LDA (VWN) predicts that MnIr2 (Cmmm) (+3.6% uniaxial deformation along [010]) has an average DOS within approximately ±0.2 eV of the Fermi level of 1.018 states/eV per atom, a spin polarization near EF of 42.74 % and a largest single-site spin moment (m_max) of 2.634 Bohr magnetons.